DFT results

r2SCAN+D3(BJ) run on θ-CuGa2, (001) surface, 11.5 Å thin film (remark: doubtful: it includes the strain energy of another functional's geometry) finished: E_surf = 1.38 J/m²
BEEF-vdW run on RaBe2P2 (space group I4/mmm), (100) surface, 7.5 Å thin film (remark: doubtful: it includes the strain energy of another functional's geometry) finished: E_surf = 0.73 J/m²
MS0 run on TaAsTe (space group Immm), (001) surface, 12.9 Å film (remark: doubtful: it includes the strain energy of another functional's geometry) finished: E_surf = 1.22 J/m²
GGA-PBEsol run on Mg3RhCu2 (space group P-3m1), (10-10) surface, 3.8 Å film finished: E_surf = 1.27 J/m²
PET-OMat-S (machine-learned potential) run on CoTi2Ge2 (space group P4/mbm), (100) surface, 12.1 Å thin film finished: E_surf = 1.74 J/m²
HSE run on ZnSnO3 (space group Pnc2), (010) surface, 11.7 Å film finished: E_surf = 1.21 J/m²
GGA-PBEsol run on Y2Zr2N3 (space group C2/m), (001) surface, 5.5 Å thin film finished: E_surf = 1.91 J/m²
r²SCAN run on Rb2MnHgCl6 (space group R-3), (10-10) surface, 8.4 Å film (remark: not the ground state) finished: E_surf = 0.14 J/m²